Calculated properties

When CdS(101̄0) (P6₃mc)/HfSiO₄(100) (I4₁/amd) is calculated with r²SCAN+rVV10, the work of separation is 0.38 J/m², the shortest film–substrate distance is 2.42 angstrom and the interfacial dipole energy is 0.64 eV. When I-42m Zr3GeO8(001) on P-3m1 CaCd2P2(0001) is calculated with r²SCAN+rVV10, the work of separation is 0.52 J/m² and the shortest film–substrate distance is 2.40 angstrom. We ran r²SCAN+rVV10 on TaS₂(0001) (P6₃/mmc)/MoTe₂(0001) (P6₃/mmc) (remark: this method failed a lab check: work of separation) and found that its work of separation is 0.35 J/m². When Ni₂Ge(001) (Pnma)/GeTe(112̄0) (R3m) is calculated with r²SCAN+rVV10 (remark: this method failed a lab check: work of separation), the work of separation is 2.23 J/m². When P4/nmm HfSiS(001) on Fm-3m Cu(100) is calculated with r²SCAN+rVV10, the work of separation is 1.48 J/m², the shortest film–substrate distance is 2.35 angstrom and the work function of the film minus that of the substrate is 0.11 eV. We ran r²SCAN+rVV10 on SiO₂(001) (P4₁2₁2)/RbLaO₂(101̄4) (R3̄m) and found that its work of separation is 1.85 J/m², its shortest film–substrate distance is 1.57 angstrom and its interfacial dipole energy is 3.60 eV. We ran r²SCAN+rVV10 on I41/amd Mo2N(001) on R-3m Bi(01-12) and found that its work of separation is 1.69 J/m², its shortest film–substrate distance is 2.93 angstrom and its work function of the film minus that of the substrate is -0.10 eV. When P3121 Te(10-10) on R-3c AlF3(11-20) is calculated with r²SCAN+rVV10, the work of separation is 0.16 J/m², the shortest film–substrate distance is 3.14 angstrom and the interfacial dipole energy is -0.29 eV. When Cd(0001) on AlN(10−10) (wurtzite structure) is calculated with r²SCAN+rVV10 (remark: this method failed its lab check), the work of separation is 1.20 J/m², the W_adh (upper limit 2 × metal surface energy) is 0.92 J/m² and the Young's contact angle is 0 °. When NiMnSb(111) (F4̄3m)/BaMg₂P₂(0001) (P3̄m1) is calculated with r²SCAN+rVV10 (remark: this method failed a lab check: work of separation), the work of separation is 2.03 J/m². We ran r²SCAN+rVV10 on the Ir(001)/baddeleyite-structured HfO₂(111) interface (remark: this method failed a lab check: a work of adhesion's change between two substrates) and found that its work of separation is 1.60 J/m², its W_adh (upper limit 2 × metal surface energy) is 1.60 J/m² and its Young's contact angle is 123 °. When Ni₃P(110) (I4̄)/BN(0001) (P6₃/mmc) is calculated with r²SCAN+rVV10 (remark: this method failed a lab check: work of separation), the work of separation is 0.52 J/m².